Calculated properties

substitutional silicon on the hafnium site in a monoclinic HfO2(010) capacitor with two Mo(110) electrodes and 5.6 extra oxygen atoms per square nanometer (in the m-HfO2 dielectric, 10.6 Å from the terminating plane of the electrode at interface 2, first shell of 7 O, density per area 9.4×10¹³ cm⁻²) was studied in r²SCAN (remark: one site in one model; not checked against measurements), where its E^f (electrode Fermi level, μ_Si from Si, μ_Hf from hcp Hf) equals 4.70 eV.